We ran binary-encounter-Bethe (BEB) theory on G0W0 levels//ωB97X-D3(BJ) on gaseous Hf(MeCp)2Me (name: methylbis(methylcyclopentadienyl)hafnium) (remark: not checked against measurements) and found that its total electron-impact ionization cross section at 50 eV is 38.7 Å², its total electron-impact ionization cross section at 70 eV is 40.0 Å², its total electron-impact ionization cross section at 100 eV is 38.3 Å², its total electron-impact ionization cross section at 200 eV is 29.7 Å², its total electron-impact ionization cross section at 500 eV is 17.2 Å² and its total electron-impact ionization cross section at 1000 eV is 10.3 Å².
We ran binary-encounter-Bethe (BEB) theory on G0W0 levels//ωB97X-D3(BJ) on gaseous TaCl3Br (name: bromotrichlorotantalum) (remark: not checked against measurements) and found that its total electron-impact ionization cross section at 50 eV is 18.4 Å², its total electron-impact ionization cross section at 70 eV is 18.9 Å², its total electron-impact ionization cross section at 100 eV is 18.0 Å², its total electron-impact ionization cross section at 200 eV is 13.8 Å², its total electron-impact ionization cross section at 500 eV is 7.86 Å² and its total electron-impact ionization cross section at 1000 eV is 4.71 Å².
We ran binary-encounter-Bethe (BEB) theory on Hartree-Fock orbitals with an ωB97M-V threshold on gaseous CoCp(py) (name: (cyclopentadienyl)(pyridine)cobalt) (remark: not checked against measurements) and found that its total electron-impact ionization cross section at 50 eV is 24.3 Å², its total electron-impact ionization cross section at 70 eV is 26.2 Å², its total electron-impact ionization cross section at 100 eV is 26.1 Å², its total electron-impact ionization cross section at 200 eV is 21.7 Å², its total electron-impact ionization cross section at 500 eV is 13.3 Å² and its total electron-impact ionization cross section at 1000 eV is 8.23 Å².
We ran binary-encounter-Bethe (BEB) theory on G0W0 levels//ωB97X-D3(BJ) on gaseous InMe2(PH3) (name: dimethyl(phosphine)indium) (remark: not checked against measurements) and found that its total electron-impact ionization cross section at 50 eV is 16.8 Å², its total electron-impact ionization cross section at 70 eV is 17.2 Å², its total electron-impact ionization cross section at 100 eV is 16.3 Å², its total electron-impact ionization cross section at 200 eV is 12.7 Å², its total electron-impact ionization cross section at 500 eV is 7.41 Å² and its total electron-impact ionization cross section at 1000 eV is 4.50 Å².